formula	space group	system	functional	remark	result
low-density amorphous structure of InGaZnO₄ at 5.53 grams per cubic centimetre	-	O atom (bonded to 2 In and 2 Zn; 3.62 Å from the defect) at an O vacancy holding one H (charge -1; as H on metal; the missing O was bonded to 1 Ga and 2 Zn; nearest metals Ga at 1.6 Å, Zn at 2.4 Å, Zn at 2.8 Å, Zn at 3.3 Å and Ga at 3.3 Å)	r2SCAN	not checked against measurements; a learned potential made the glass; metals trap two of the electrons, and in HSE06 such forms are almost never as stable as charge +1; without the cell's charged background, about 0.2 eV higher per unit of positive charge; with the core hole its sign may differ	initial-state O 1s binding-energy shift (relative to its element's mean in the defect-free film) 0.05 eV; initial-state O 1s binding-energy shift (relative to the same atom without the defect) 0.14 eV
α-cristobalite SiO2(101) with 4.9 Si-CH3 per nm²	-	etch step (*O)3Si(CH3) + HF(g) → (*O)3SiF + CH4(g) (HF replacing CH3), cell area 1.63 nm²	ωB97M-V//r2SCAN+rVV10	r2SCAN+rVV10 missed its lab check on barriers	activation barrier (from the adsorbed state) 2.08 eV; transition-state energy (relative to the separated reactants) 1.66 eV; reverse barrier (from the adsorbed products) 3.33 eV
amorphous HfO₂ film surface with an areal OH density of 6.7/nm²	-	reaction Hf(NEtMe)4 → HfC12H32N4(H)* (in which the surface's O-H bond parts, with what it took from the surface in brackets; Hf(NEtMe)4 = tetrakis(ethylmethylamido)hafnium) at a full inhibitor layer of trimethoxy(propyl)silane (bound by Si(nPr)(OMe)3 + H* → SiC5H13O2* + CH4O; 2.5 per nm²), 10 Pa gas pressure, 1.19 nm² cell	transition-state theory on r2SCAN+rVV10	not checked against measurements; an unconfirmed saddle; one patch of a glass that a learned potential made; other bonds change too; the product can fall back, so it assumes a further step that takes 1 s; with estimated vibrations	log10 of the net rate per site in s⁻¹, ignoring competing reactions (150 °C) -23.3; log10 of the net rate per site in s⁻¹, ignoring competing reactions (250 °C) -22.7; log10 of the net rate per site in s⁻¹, ignoring competing reactions (350 °C) -22.3
bare Si(100) slab with p(2×2) dimer buckling	-	C atom (bonded to 2 O and C, and to Si of the surface) of intact adsorbed acetic acid, surface concentration Γ = 0.85 nm⁻²	r2SCAN ΔSCF on r2SCAN+rVV10 geometries	-	core-level C 1s binding energy (from the vacuum level of the adsorbate-free surface, calibrated to one measured line) 291.69 eV
Ru	P63/mmc	free-standing 0.64 nm thick (0001) film, 3 atomic layers	PBEsol on rescaled r2SCAN geometries	not checked against measurements	excess energy over the bulk crystal (0 K) 0.766 eV/atom; excess energy per nominal surface area (0 K) 2.93 J/m²